Calculated properties

K2MgZr2Se6 (C2/m) was studied in r2SCAN+rVV10, where its electron effective mass along b equals 0.60 m_e, its electron mass 8° off the a-axis equals 0.78 m_e and its electron effective mass in a direction tilted 8 degrees from the perpendicular to the ab plane equals 2.5 m_e.
Within r2SCAN+rVV10, C14H11Br2N3O2 (P-1) is found to have an electron eff. mass (17° off the (100) normal) of 18 m_e and an effective electron mass along a direction 17° from [010] of 30 m_e.
C7H7BrSe (Pna21) was studied in r2SCAN+rVV10, where its electron effective mass along a equals 2.3 m_e, its electron effective mass along b equals 3.1 m_e and its m_e* along c equals 14 m_e.
Within r2SCAN+U+rVV10, KScCrBr6 (C2/c) is found to have an electron effective mass along b of 12 m_e and an electron eff. mass (18° off the (100) normal) of 24 m_e.
Within r2SCAN meta-GGA, Gd3BiO7 (Cmcm) is found to have an electron effective mass along b of 0.69 m_e, an electron effective mass along a of 0.71 m_e and a m_e* along c of 0.80 m_e.
C8H5BrCl3N3 (P21/m) was studied in r2SCAN+rVV10, where its electron effective mass along a equals 1.5 m_e and its electron effective mass along b equals 4.9 m_e.
Ni5Cr(PO4)6 (R3) was studied in r2SCAN+U, where its m_e* in the ab plane equals 10 m_e.
Ge2TeI2 (R-3m) was studied in r2SCAN+rVV10, where its m_e* in the ab plane equals 0.43 m_e and its m_e* along c equals 3.1 m_e.